DFT results

According to hybrid DFT (HSE06), Mo on In's site next to interstitial F in bixbyite In2O3 [Ia-3] (charge 0, spin 1, on the In site with 6 O at a mean 2.19 Å, about C1 symmetry, nucleus: In with 6 O at 2.11 to 2.21 Å, 3.41 Å from the atom with the most spin) (remark: the isotropic part lacks core polarization) has an A_iso(¹¹⁵In) of 73.0 MHz and an axial hyperfine parameter b for indium-115 (with A∥ = a + 2b) of 0.94 MHz.